First-principles data

low-density a-InGaZnO₄ (ρ = 5.24 g/cm³), In atom (bonded to 5 O; 3.12 Å from the defect) at an O vacancy with one H 2.8 Å away (charge -1; as H on metal; the missing O was bonded to 2 Ga and 2 Zn; the metals nearest to the vacant site are Ga at 1.5 Å, Ga at 1.6 Å, Zn at 2.5 Å, Zn at 2.8 Å and Ga at 3.6 Å) by DFT (r2SCAN) (remark: such values missed their lab check, which had only other elements; a learned potential made the glass; metals trap two of the electrons, and in HSE06 such forms are almost never as stable as charge +1) → C_Q(¹¹⁵In) -205 MHz, quadrupolar asymmetry parameter η_Q 0.38
Ir(cod)Cp adsorbed on Ir(211) precovered with 1.6 (Cp) per nm², 1.82 nm² cell, cod: 1,5-cyclooctadiene by RPBE//rev-vdW-DF2 (remark: the same calculation in rev-vdW-DF2 missed its lab check on clean surfaces) → formation energy (against Ir(cod)Cp(g)) 0.14 eV, coverage-induced change in adsorption energy from the clean surface (positive if weaker) 1.42 eV